Calculated properties

| formula | symmetry | method | calculated energy gap [eV] |
|---|---|---|---|
| trigonal CuInO$_{5}$Y$_{2}$ | P3m1 | revTPSS | 0.00 |
| rhombohedral S$_{3}$SeTiW | R3m | LDA | 0.00 |
| orthorhombic BaBi$_{2}$O$_{4}$ | Cmcm | PBEsol | 1.05 |
| tetragonal Au$_{2}$F$_{8}$Mg | I422 | B3PW91 | 4.07 |